Q: What does harmonic transition-state theory on RPBE//rev-vdW-DF2 give for the rearrangement of Ti(NH2)Br2* into Ti(HBr)(NH)Br* on the N/Ti termination of TiN(100) (remark: probably too high; only an estimate, as no saddle converged)?
A: The log10 of the rate constant of the forward reaction in s⁻¹ at 200 °C is -11.8, the log10 of the rate constant of the forward reaction in s⁻¹ at 300 °C is -7.1, the log10 of the rate constant of the forward reaction in s⁻¹ at 400 °C is -3.8 and the decadic logarithm of the backward rate coefficient in s⁻¹ at 300 °C is 10.6.